Calculated properties

Compound, Space group, System, Functional, Result
Ir₂ZnB₂, "I4/mmm, tetragonal", -, PBEsol + spin-orbit coupling, phonon energy below which half of the resistivity at 77 K lies 12 meV
parkerite-type Rh₃Bi₂S₂, -, -, DFT (r2SCAN), nearest neighbours (Rh–S) 2.29 Å; nearest neighbours (Rh–Bi) 2.70 Å
Mg₃PdAg₂, "P4/mmm, tetragonal", -, DFT (r2SCAN), superconducting temperature at other mu star (0.10) 0.00 K; superconducting temperature at other mu star (0.16) 0.00 K
Nd2Co(SO4)2(TeO3)2, P-1, -, r2SCAN+U, "rms displacement at 298 K (Te, a) 0.083 Å; rms displacement at 298 K (Te, b) 0.096 Å; rms displacement at 298 K (Te, c) 0.089 Å; rms displacement at 298 K (S, a) 0.102 Å; rms displacement at 298 K (S, b) 0.090 Å; rms displacement at 298 K (S, c) 0.087 Å"
A15 Mo₃Os, -, -, DFT (r2SCAN), resistivity at 300 K 65 μΩ cm
BaSr₂AlO₄F, "I4/mcm, tetragonal", negative charge carriers (e⁻), r2SCAN + spin-orbit coupling, Seebeck coefficient at 600 K (doping 1e+18 per cm³) -666 μV/K; Seebeck coefficient at 600 K (doping 1e+19 per cm³) -468 μV/K; Seebeck coefficient at 600 K (doping 1e+20 per cm³) -274 μV/K; Seebeck coefficient at 600 K (doping 1e+21 per cm³) -102 μV/K
wurtzite indium(III) nitride, -, -, DFT (r2SCAN), "rms displacement at 298 K (In, c) 0.071 Å; rms displacement at 298 K (In, perpendicular to c) 0.071 Å; rms displacement at 298 K (N, c) 0.075 Å; rms displacement at 298 K (N, perpendicular to c) 0.076 Å"
TlSmS2, R-3m, holes, hybrid DFT (HSE06), Seebeck coefficient at 600 K (doping 1e+18 per cm³) 450 μV/K; Seebeck coefficient at 600 K (doping 1e+19 per cm³) 257 μV/K; Seebeck coefficient at 600 K (doping 1e+20 per cm³) 99 μV/K
SnVO4, Cmmm, at 600 K, r2SCAN+U, frequency below which heat is carried in 100 nm grains (50%) 144 cm-1; frequency below which heat is carried in 100 nm grains (90%) 353 cm-1
Hf4AlAs, I422, -, DFT (r2SCAN), resistivity rise at 300 K 0.35 % per K; resistivity at 77 K 5.8 μΩ cm; resistivity of 8nm wire along best of three axes at 300 K 39 μΩ cm; current weighted mean free path at 300 K 9.8 nm; Drude lifetime at 300 K 18 fs; electronic thermal conductivity by Wiedemann Franz at 300 K 23 W/(m K)
YAg(SO4)2, P21/m, -, DFT (r2SCAN), strongest infrared line 1173 cm-1; strongest infrared line's intensity 1485 km/mol; total infrared intensity 7835 km/mol; highest polar longitudinal frequency 1280 cm-1
MgGaAlTeSe₃, "P1, triclinic", 600 K, r2SCAN+rVV10, lattice thermal conductivity 3.1 W/(m K); isotopically pure lattice thermal conductivity 3.1 W/(m K); lattice thermal conductivity in 100 nm grains 2.1 W/(m K); lattice thermal diffusivity 2.1 mm²/s; isochoric heat capacity 1.51 MJ/(m³ K); heat capacity weighted anharmonic linewidth percent of frequency 2.1